formula, system, theory, remark, stable charge state at the VBM of amorphous InGaZnO₄ [e], defect charge state with the Fermi level at the conduction band edge of amorphous InGaZnO₄ [e]
"missing O atom near the interface of amorphous SiO₂ with amorphous InGaZnO₄, atomistic model 2", 0.5 Å into the amorphous SiO2 from interface 2, HISS, one site in one model; shallow levels aren't counted; includes a wider rearrangement of the stack, 2, 0.00